First-principles data

compound & space group & theory & remark & result \\
\hline
Heusler AlCo2Ti & Fm-3m & GGA-PBEsol & - & volume per atom 12.0 A^3/atom \\
N2TiZn & P3m1 & GGA-PBEsol & - & me* 1.47 m₀ \\
Al4NP3 & P-4m2 & SG4 & doubtful & static dielectric constant ε0 12.5 \\
Al2BaTe4 & I422 & WC & doubtful: it includes the strain energy of another functional's geometry & formation energy per atom -0.85 eV/atom \\